crystal  symmetry  functional  result
YPd2Cu3  Imm2  r2SCAN meta-GGA  D_calc 8.72 g/cm3; energy above the convex hull of competing phases 50 meV atom⁻¹; E_coh 4.42 eV atom⁻¹; N(E_F) 0.26 per eV per atom
CsMnScTe3  Cmcm  r²SCAN+rVV10  maximum local moment m_max 4.19 μB; μ_0M 0.00 T; ferromagnetic stabilization energy relative to the lowest competing magnetic order -82 meV per magnetic atom